{"formula": "diniobium pentoxide (Nb₂O₅)", "sg": "P2/m", "expt.": "Nb2O5 (α): electron mass 4 m_e (oxygen-deficient, n-type, Seebeck effect)", "xc": "DFT-PBEsol", "CBM effective mass [m₀]": 0.65}
{"formula": "Na₃V₆N₁₁", "sg": "P4bm", "xc": "DFT-PBEsol", "CBM effective mass [m₀]": 1.41}
{"formula": "In₂Ga₄Se₃S₃", "case": "2D slab, uniaxial strain εxx = +3%, x ∥ shortest lattice vector", "xc": "DFT-PBE", "CBM effective mass [m₀]": 0.21}
{"formula": "dilithium sulfate (Li₂SO₄)", "sg": "Fddd", "xc": "DFT-r2SCAN", "CBM effective mass [m₀]": 0.61}
{"formula": "ordered CuIn₀.₅Al₀.₅O₂", "sg": "P3̄m1", "xc": "DFT-PBE", "CBM effective mass [m₀]": 0.51}
{"formula": "ordered Sn₀.₅Si₀.₅O₂", "sg": "Cmmm", "case": "+1.5% biaxial (010) strain at constant perpendicular cell length", "xc": "DFT-PBEsol", "CBM effective mass [m₀]": 0.24}
{"formula": "ZnTiI₆", "sg": "R3̄", "xc": "DFT-PBEsol", "CBM effective mass [m₀]": 1.08}
{"formula": "magnesium orthogermanate (Mg₂GeO₄)", "sg": "P3̄m1", "case": "under biaxial strain of +0.5% in the (0001) plane", "xc": "DFT-r2SCAN", "CBM effective mass [m₀]": 0.39}
{"formula": "BiSbGa₂Te₆", "case": "2D slab, biaxially strained in plane by +6%", "xc": "DFT (LDA)", "CBM effective mass [m₀]": 0.20}
{"formula": "Sr2MnO4", "sg": "I4/mmm", "case": "+3.38% shear strain between [100] and [001]", "xc": "DFT (LDA)", "remark": "doubtful", "CBM effective mass [m₀]": 0.39}
{"formula": "SnHfO₂S", "sg": "P4/mmm", "case": "pressurized to 2 GPa", "xc": "DFT-r2SCAN", "CBM effective mass [m₀]": 0.14}
{"formula": "Na₂H₂SbCl", "sg": "Pm", "case": "pressurized to 1 GPa", "xc": "DFT-PBE", "remark": "doubtful", "CBM effective mass [m₀]": 0.13}
{"formula": "vacancy-ordered double perovskite caesium hexachloroplumbate(IV)", "case": "uniaxial strain ∥ [111]: +2.25%", "xc": "DFT-PBE", "CBM effective mass [m₀]": 0.65}
{"formula": "potassium aurate(III) (KAuO₂)", "sg": "Cmcm", "case": "uniaxial strain ∥ [001]: +1%", "xc": "DFT-PBE", "remark": "doubtful: the k-points may have missed a band edge, or a crossing of bands", "CBM effective mass [m₀]": 1.22}
{"formula": "ordered Hf₀.₅Ti₀.₅S₂", "sg": "P3̄m1", "case": "uniaxial strain ∥ [0001]: +1.2%", "xc": "optB88-vdW", "CBM effective mass [m₀]": 0.78}
{"formula": "K₃BiSbCl₉", "sg": "P3m1", "xc": "DFT-PBEsol", "CBM effective mass [m₀]": 0.91}